tetragonal Cu2InGaTe4 (I-4); DFT-r2SCAN (remark: without LO-TO splitting); highest zone-center phonon frequency 194 cm-1
orthorhombic ordered Hg0.25Cd0.75Te (Amm2), keeping the HgZn3Te4 lattice; DFT-r2SCAN (remark: without LO-TO splitting); highest zone-center phonon frequency 198 cm-1
Cu2Co (P-3m1); DFT-HSE06 (remark: doubtful; without LO-TO splitting); highest zone-center phonon frequency 246 cm-1
ScAl4Sb5 (I-4); DFT-PBEsol (remark: without LO-TO splitting); highest zone-center phonon frequency 299 cm-1
monoclinic ordered Ga0.5Al0.5Sb (C2/m); PET-OMat-S+D3(BJ) (machine-learned potential) (remark: without LO-TO splitting); highest zone-center phonon frequency 326 cm-1
Ni2AuCu3 (P4/mmm); HISS (remark: without LO-TO splitting); highest zone-center phonon frequency 255 cm-1
orthorhombic Mn2Co3Al (Cmmm), (100)-plane biaxial strain: +0.75%; DFT-r2SCAN (remark: without LO-TO splitting); highest zone-center phonon frequency 375 cm-1
SrAg2Se2 (I4/mmm); N12 (remark: without LO-TO splitting); highest zone-center phonon frequency 164 cm-1
monoclinic Na5BiF8 (C2/m); DFT-PBEsol (remark: doubtful: it relaxed to a cell whose proportions differ from the given one's by over 8%; without LO-TO splitting); highest zone-center phonon frequency 429 cm-1
YSc2AlN4 (R3m); DFT-PBEsol (remark: without LO-TO splitting); highest zone-center phonon frequency 665 cm-1
MgCd4Se2Te3 (R3m); DFT-HSE06 (remark: without LO-TO splitting); highest zone-center phonon frequency 274 cm-1
tetragonal Ti5Ru (P4/mmm); PET-MAD-S 1.6 (machine-learned potential) (remark: without LO-TO splitting); highest zone-center phonon frequency 292 cm-1